First-principles data

Calculations on Y5IrPd4 (space group P4/mmm, No. 123) with DFT (r2SCAN) yield a mean Bader effective charge Q_B of Y of 1.66 e, a mean Bader effective charge Q_B of Ir of -1.93 e and a mean Bader effective charge Q_B of Pd of -1.59 e. With r2SCAN+U, we obtain for FrMn4O8 (space group C2/m) a cell volume per atom of 16.5 Å³/atom.